Calculated properties

Compound & Symmetry & System & Functional & Result \\
\hline
LaY(11-20) surface & P-6m2 & 5.4 Å thick film & PBEsol & N(E) within ~0.2 eV of E$_{F}$ 2.022 states/eV per atom \\
face-centered cubic gold & - & - & optB88-vdW & N(E) within ~0.2 eV of E$_{F}$ 0.292 states/eV per atom; mean carrier speed at the Fermi energy 13.32 10⁵ m/s \\